DFT results

With HSE06 ΔSCF on r²SCAN+rVV10 geometries, we obtain for a surface Zn atom (bonded to 2 O and 2 F, and to F of the adsorbate; 2.7 Å below the adsorbate-free surface's top heavy atom) beside reacted XeF2 (split into FXe (on O) and F (on Zn)) on fluorinated wurtzite ZnO(10-10) (F coverage 11.9 nm⁻²) (adsorbed at an areal density of 0.75/nm²) (remark: its lab check passed, but had no case like this; the surface is metastable, as it has a lower form; its calibration, in a metal, may not carry over; other products may be lower) a core-level Zn 2p3/2 binding energy (from the vacuum level of the adsorbate-free surface, calibrated to one measured line) of 1028.85 eV. With HSE06 ΔSCF on r²SCAN+rVV10 geometries, we obtain for a surface Zn atom (bonded to 3 S, and to Cl of the adsorbate; 2.0 Å below the adsorbate-free surface's top heavy atom) beside reacted HCl (split into Cl (on Zn) and H (on S)) on zinc-blende ZnS(110), with one H2S for each top Zn, a third of them split into SH and H (coverage 0.82 per nm²) (remark: its lab check passed, but had no case like this; the surface is metastable, as it has a lower form; its calibration, in a metal, may not carry over; other products may be lower) a core-level Zn 2p3/2 binding energy (from the vacuum level of the adsorbate-free surface, calibrated to one measured line) of 1026.41 eV.